Simulation summary

[LAK on r2SCAN geometries] a-InGaO (In:Ga = 2:1), O atom (bonded to 2 In and 1 Ga; 3.87 Å from the defect) at interstitial H (charge +1; as a hydroxyl; nearest metals Ga at 2.4 Å, In at 2.6 Å, Ga at 2.7 Å, In at 2.7 Å and Ga at 2.8 Å) (remark: such values missed their lab check; a learned potential made the glass): C_Q(¹⁷O) = 5.22 MHz
[rev-vdW-DF2] CH2OH on Ir(111) with 2.5 Me-amd nm⁻² preadsorbed, 1.61 nm² cell, Me-amd: N,N'-dimethylacetamidinate: net Bader charge of the adsorbate = -0.16 e, work function shift upon adsorption = -0.09 eV, upper end of the adsorbate's harmonic vibrational spectrum = 3410 cm^-1
[r2SCAN ΔSCF] Pt(111)-electrode/monoclinic HfO2(010)/Pt(111)-electrode structure, Pt atom (bonded to 1 O at 2.00 Å and 9 Pt at 2.70 to 2.96 Å; bonded to the added O; in the electrode's outer plane) at interstitial O (1.9 Å into the monoclinic HfO2(010) from the electrode's outer plane) in a stack (remark: atoms' shifts narrowly missed their lab check; one small model of the interface): XPS binding-energy shift of Pt 4f from the same atom's defect-free value = 0.63 eV
[DFT-r2SCAN] dinickel silicide (Ni2Si) [Pnma, no. 62], interstitial Si (remark: this method missed its lab check on diffusion in compounds; its lowest form is Si on Ni's site plus Ni interstitial): activated-state energy for defect transport in the a direction, measured from the unreconstructed structure = 0.40 eV